Calculated properties

Sc3Rh2Ir (P-3m1)
functional: r²SCAN
mean Bader basin volume (Sc): 9.9 Å³
mean Bader basin volume (Rh): 22.2 Å³
mean Bader basin volume (Ir): 25.4 Å³

La₃Cu₂Au (P3̄m1)
functional: r²SCAN
mean Bader basin volume (La): 23.7 Å³
mean Bader basin volume (Cu): 24.5 Å³
mean Bader basin volume (Au): 31.9 Å³

GdCuAl (P6̄2m)
functional: r²SCAN
mean Bader basin volume (Gd): 18.5 Å³
mean Bader basin volume (Cu): 22.3 Å³
mean Bader basin volume (Al): 17.1 Å³

V₂Te₂O₉ (P2₁/c)
functional: r²SCAN
mean Bader basin volume (V): 6.9 Å³
mean Bader basin volume (Te): 16.8 Å³
mean Bader basin volume (O): 14.1 Å³

PuNi3-type ThFe₃
functional: r²SCAN
mean Bader basin volume (Th): 21.9 Å³
mean Bader basin volume (Fe): 14.5 Å³

CsRa₂Nb₃O₁₀ (P4/mmm)
functional: r²SCAN
mean Bader basin volume (Cs): 34.9 Å³
mean Bader basin volume (Ra): 23.6 Å³
mean Bader basin volume (Nb): 9.7 Å³
mean Bader basin volume (O): 14.6 Å³

BaNi₂In₂ (C2/m)
functional: r²SCAN
mean Bader basin volume (Ba): 26.9 Å³
mean Bader basin volume (Ni): 17.2 Å³
mean Bader basin volume (In): 26.2 Å³

TlMgScTe₃ (P2₁/m)
functional: r2SCAN+rVV10
mean Bader basin volume (Tl): 32.5 Å³
mean Bader basin volume (Mg): 6.8 Å³
mean Bader basin volume (Sc): 12.2 Å³
mean Bader basin volume (Te): 46.4 Å³

La₂Pd₃ZnAl₄ (P4̄m2)
functional: r²SCAN
mean Bader basin volume (La): 22.3 Å³
mean Bader basin volume (Pd): 29.5 Å³
mean Bader basin volume (Zn): 20.8 Å³
mean Bader basin volume (Al): 11.1 Å³

MnNpO₄(OH)₂ (P1̄)
functional: r2SCAN+U
mean Bader basin volume (Mn): 8.1 Å³
mean Bader basin volume (Np): 13.6 Å³
mean Bader basin volume (O): 13.7 Å³
mean Bader basin volume (H): 2.2 Å³

Sc8Ge3BiTe4 (R-3m)
functional: r²SCAN
mean Bader basin volume (Sc): 12.1 Å³
mean Bader basin volume (Ge): 33.0 Å³
mean Bader basin volume (Bi): 37.7 Å³
mean Bader basin volume (Te): 38.1 Å³

CeHf₂N₄ (Cmcm)
functional: r²SCAN
mean Bader basin volume (Ce): 15.6 Å³
mean Bader basin volume (Hf): 10.5 Å³
mean Bader basin volume (N): 13.4 Å³

Pb(SH)Br (C2/m)
functional: r2SCAN+rVV10
mean Bader basin volume (Pb): 25.1 Å³
mean Bader basin volume (H): 5.5 Å³
mean Bader basin volume (S): 27.9 Å³
mean Bader basin volume (Br): 34.9 Å³

KVMoF₆ (P312)
functional: r2SCAN+U
mean Bader basin volume (K): 20.3 Å³
mean Bader basin volume (V): 10.6 Å³
mean Bader basin volume (Mo): 13.1 Å³
mean Bader basin volume (F): 16.1 Å³

CuAlZrS4 (Imma)
functional: r²SCAN
mean Bader basin volume (Cu): 14.2 Å³
mean Bader basin volume (Al): 4.8 Å³
mean Bader basin volume (Zr): 12.2 Å³
mean Bader basin volume (S): 25.5 Å³

Ta2Ni3B2 (Cmmm)
functional: r²SCAN
mean Bader basin volume (Ta): 11.9 Å³
mean Bader basin volume (Ni): 12.0 Å³
mean Bader basin volume (B): 8.6 Å³